{"formula": "GeSb2Se2Te2", "case": "two-dimensional (2D) nanosheet", "xc": "DFT-PBEsol", "remark": "doubtful: the k-points may have missed a band edge, or a crossing of bands", "electron affinity [eV]": 5.00}
{"formula": "DyFeCo4", "sg": "P-6m2", "case": "under biaxial strain of -1% in the (0001) plane", "xc": "SevenNet-l3i5 (machine-learned potential)", "volume per atom [Å3/atom]": 13.8}
{"formula": "Sr2Cr2O5", "sg": "Pbam", "xc": "DFT-r2SCAN", "net magnetization [μ_B/atom]": 0.00}
{"formula": "In7P5As2", "sg": "C2", "case": "C2 ordered phase, 48% dissimilar pairs", "xc": "DFT-r2SCAN", "volume per atom [Å3/atom]": 26.5}
{"formula": "In2Ga3AlP6", "sg": "Cm", "case": "at a pressure of 9 GPa", "xc": "DFT (LDA)", "remark": "doubtful: the average over energy may be far from the value at the Fermi level itself, and can even change the other way", "electronic density of states near the Fermi level (within about 0.4 eV) [states/eV per atom]": 0.280}
{"formula": "BaB6", "sg": "Pm-3m", "case": "+3% biaxial strain in the (111) plane, other dimensions held", "xc": "DFT-PBEsol", "lowest zone-center optical phonon frequency (negative if imaginary) [1/cm]": 155.2}
{"formula": "SrCaGaTaO6", "sg": "I-4", "xc": "DFT-r2SCAN", "remark": "doubtful", "CBM effective mass [m_e]": 1.87}
{"formula": "BiVBr6", "case": "sheet, +3% uniaxial strain along a shortest lattice vector, other dimensions held", "xc": "DFT-HSE06", "net magnetization [μ_B/atom]": 0.25}